## gas-phase reaction Ti(NMe2)4 + HF → TiF(NMe2)3 + HNMe2
transition-state theory on r2SCAN-D4//PBE0-D3(BJ) results
remark: not checked against measurements; the reactants first form a complex; the barrier from the reactants' complex may be much higher; at the collision or kT/h limit
log10 of the pseudo-first-order rate constant in s⁻¹ at 100 Pa of co-reactant and 200 °C: 6.9
log10 of the pseudo-first-order rate constant in s⁻¹ at 100 Pa of co-reactant and 300 °C: 6.9

## gas-phase reaction SiPh(OMe)3 + NH3 → Si(NH2)(OMe)3 + C6H6
transition-state theory on PBE0-D3(BJ) results
remark: not checked against measurements; the barrier from the reactants' complex may be much higher
log10 of the pseudo-first-order rate constant in s⁻¹ at 100 Pa of co-reactant and 200 °C: -17.9
log10 of the pseudo-first-order rate constant in s⁻¹ at 100 Pa of co-reactant and 300 °C: -14.4
log10 of the pseudo-first-order rate constant in s⁻¹ at 100 Pa of co-reactant and 400 °C: -11.9

## the gas-phase reaction Mg(iPr-amd)2 + H2O → Mg(OH)(iPr-amd) + HiPr-amd, iPr-amd: N,N'-diisopropylacetamidinato
transition-state theory on ωB97M-V results
remark: not checked against measurements; the saddle lies below the separated products; the reactants first form a complex; a lower saddle may have been missed; the barrier from the reactants' complex may be much higher
log10 of the pseudo-first-order rate constant in s⁻¹ at 100 Pa of co-reactant and 200 °C: 4.0
log10 of the pseudo-first-order rate constant in s⁻¹ at 100 Pa of co-reactant and 300 °C: 5.1
log10 of the pseudo-first-order rate constant in s⁻¹ at 100 Pa of co-reactant and 400 °C: 4.6

## gas-phase reaction Ir(iPr-amd)(CO)2 + NH3 → Ir(NH2)(CO)2 + HiPr-amd, iPr-amd: N,N'-diisopropylacetamidinato
transition-state theory on CCSD(T)//PBE0-D3(BJ) results
remark: not checked against measurements; the saddle lies below the separated products; the barrier from the reactants' complex may be much higher
log10 of the pseudo-first-order rate constant in s⁻¹ at 100 Pa of co-reactant and 200 °C: -6.8
log10 of the pseudo-first-order rate constant in s⁻¹ at 100 Pa of co-reactant and 300 °C: -4.1
log10 of the pseudo-first-order rate constant in s⁻¹ at 100 Pa of co-reactant and 400 °C: -2.1

## gas-phase reaction WOCl4 + SiH4 → W(O)HCl3 + SiH3Cl
transition-state theory on PBE0-D3(BJ) results
remark: not checked against measurements
log10 of the pseudo-first-order rate constant in s⁻¹ at 100 Pa of co-reactant and 200 °C: -5.4
log10 of the pseudo-first-order rate constant in s⁻¹ at 100 Pa of co-reactant and 300 °C: -4.0
log10 of the pseudo-first-order rate constant in s⁻¹ at 100 Pa of co-reactant and 400 °C: -2.9

## gas-phase reaction Sn(NEtMe)4 + H2S → Sn(NEtMe)3(SH) + HNEtMe
transition-state theory on ωB97M(2)//PBE0-D3(BJ) results
remark: not checked against measurements; the reactants first form a complex; the barrier from the reactants' complex may be much higher
log10 of the pseudo-first-order rate constant in s⁻¹ at 100 Pa of co-reactant and 200 °C: 2.0
log10 of the pseudo-first-order rate constant in s⁻¹ at 100 Pa of co-reactant and 300 °C: 2.0
log10 of the pseudo-first-order rate constant in s⁻¹ at 100 Pa of co-reactant and 400 °C: 2.0

## gas-phase reaction GaI3 + H2S → GaI2(SH) + HI
transition-state theory on ωB97M(2)//PBE0-D3(BJ) results
remark: not checked against measurements; the barrier from the reactants' complex may be much higher
log10 of the pseudo-first-order rate constant in s⁻¹ at 100 Pa of co-reactant and 200 °C: -2.1
log10 of the pseudo-first-order rate constant in s⁻¹ at 100 Pa of co-reactant and 300 °C: -1.2
log10 of the pseudo-first-order rate constant in s⁻¹ at 100 Pa of co-reactant and 400 °C: -0.6

## gas-phase reaction Hf(OEt)4 + HF → HfF(OEt)3 + EtOH
transition-state theory on ωB97M(2)//PBE0-D3(BJ) results
remark: not checked against measurements; the reactants first form a complex; the barrier from the reactants' complex may be much higher
log10 of the pseudo-first-order rate constant in s⁻¹ at 100 Pa of co-reactant and 200 °C: 5.8
log10 of the pseudo-first-order rate constant in s⁻¹ at 100 Pa of co-reactant and 300 °C: 5.0
log10 of the pseudo-first-order rate constant in s⁻¹ at 100 Pa of co-reactant and 400 °C: 4.5

## gas-phase reaction In(NEt2)3 + H2O → In(NEt2)2(OH) + HNEt2
transition-state theory on PBE0-D3(BJ) results
remark: not checked against measurements; the saddle lies below the separated products; the reactants first form a complex; the barrier from the reactants' complex may be much higher
log10 of the pseudo-first-order rate constant in s⁻¹ at 100 Pa of co-reactant and 300 °C: 6.2
log10 of the pseudo-first-order rate constant in s⁻¹ at 100 Pa of co-reactant and 400 °C: 5.6

## gas-phase reaction Si(NEt2)4 + H2S → Si(NEt2)3(SH) + HNEt2
transition-state theory on ωB97M(2)//PBE0-D3(BJ) results
remark: not checked against measurements; the barrier from the reactants' complex may be much higher
log10 of the pseudo-first-order rate constant in s⁻¹ at 100 Pa of co-reactant and 200 °C: -18.9
log10 of the pseudo-first-order rate constant in s⁻¹ at 100 Pa of co-reactant and 300 °C: -15.3
log10 of the pseudo-first-order rate constant in s⁻¹ at 100 Pa of co-reactant and 400 °C: -12.8

## gas-phase reaction V(NEt2)4 + H2O → V(NEt2)3(OH) + HNEt2
transition-state theory on PBE0-D3(BJ) results
remark: not checked against measurements; the barrier from the reactants' complex may be much higher
log10 of the pseudo-first-order rate constant in s⁻¹ at 100 Pa of co-reactant and 200 °C: -2.3
log10 of the pseudo-first-order rate constant in s⁻¹ at 100 Pa of co-reactant and 300 °C: -1.6
log10 of the pseudo-first-order rate constant in s⁻¹ at 100 Pa of co-reactant and 400 °C: -1.1

## gas-phase reaction MoOF4 + H2 → Mo(O)HF3 + HF
transition-state theory on CCSD(T)//PBE0-D3(BJ) results
remark: not checked against measurements
log10 of the pseudo-first-order rate constant in s⁻¹ at 100 Pa of co-reactant and 200 °C: -14.0
log10 of the pseudo-first-order rate constant in s⁻¹ at 100 Pa of co-reactant and 300 °C: -10.8
log10 of the pseudo-first-order rate constant in s⁻¹ at 100 Pa of co-reactant and 400 °C: -8.6